DFT results

| Formula | Symmetry | Case | Theory | Outer atoms move out from slab middle (Cl) [Å] |
|---|---|---|---|---|
| cesium tetrachlorozincate | No. 62 | (010) surface, terminated by a half-occupied layer of Cl over Cs$_2$ZnCl$_2$ and 2 Cl | r2SCAN+rVV10 | -0.12 |